Ge2Al2O5 (P-3m1); rVV10; V/N 11 A^3/atom
Ba2FeSnO6 (Cmmm); PBE; V/N 14 A^3/atom
Au (Fm-3m); PBEsol; electronic DOS in a window of about ±0.2 eV centered on the Fermi energy 0.285 states/eV per atom; average electron speed at the Fermi level 13.37 10⁵ m/s; isotropic shear modulus μ (Hill approximation) 25.18 GPa; Hill Young's modulus E_H 72.03 GPa; single-crystal elastic constant C11 191.3 GPa; single-crystal elastic constant C12 163.4 GPa [experiment: shear modulus 28 GPa (hard), Young's modulus 78.5 GPa (fcc), C11 186 GPa (single crystal, 298 K, adiabatic), C12 158 GPa (fcc, single crystal)]
GeSi₂O₆ (C2, no. 5), under biaxial strain of +1.6% in the (001) plane; rigid-ion Morse (force field); V/N 14 A^3/atom